First-principles data

According to HISS, As on Ga's site near the interface of Al2O3 on cation-terminated In0.5Ga0.5As(001) (0.6 Å into the In0.5Ga0.5As from interface 1, the upper cation-terminated (001) face of In0.5Ga0.5As against Al2O3) (remark: one site in one model; the same calculation in HSE06 missed its lab check) has an Et − Ev (+2/0), In0.5Ga0.5As of 0.58 eV.